DFT results

Hf₄Zr₃N₈ (C2/m), dilute As solute by r2SCAN meta-GGA => N-site substitutional solution enthalpy of As 2.17 eV, solution energy of As on the N site at saturation 2.25 eV, change in supercell volume on replacing one nitrogen atom with arsenic 11.2 Å3